sphalerite ZnSe, substitutional antimony impurity at the selenium site (Sb<sub>Se</sub>), charge state -1 / HSE06 hybrid DFT / distance from Sb to Zn (the 4 nearest Zn): 2.51 Å / stretching force constant between Sb and Zn (the 4 nearest Zn): 7.0 eV/Å²